DFT results

[HSE06] PtAg3 (I4/mmm), Cu dopant on an Ag site (site 1 of 2), 1 in 24: density of states within about 0.4 eV of the Fermi level = 0.222 states/eV per atom
[HSE06] PbAt2 (P63mc), 2D form, 2 layers: calculated band gap = 2.45 eV